First-principles data

Compound, Space group, Theory, Remark, Result
Cu2Mn3TiS8, R-3m, DFT (r2SCAN), "metallic, and in good metals electrons carry most of the heat", Pugh's ductility index (B/G) 2.60; longitudinal speed of sound 5.73 km s⁻¹; transverse acoustic velocity 2.89 km s⁻¹; mean sound velocity vm 3.24 km s⁻¹; Debye characteristic temperature 372 K; amorphous limit of the lattice thermal conductivity 0.95 W/m-K
Na2SeO3 (sodium selenite), P2_1/c, DFT (r2SCAN), -, VB1–VB2 splitting 0.05 eV
Na2CrNpO6, P2_1/c, r2SCAN+U, -, magnitude of the Cr spin magnetic moment with spin-orbit coupling 2.32 μB; magnitude of the Np spin magnetic moment with spin-orbit coupling 0.27 μB; total ms (with SOC) 2.97 μB per formula unit
NbMoGaC, P-3m1, DFT (r2SCAN), -, "resistivity × MFP, worst axis 67.7 ×10⁻¹⁶ Ω m²"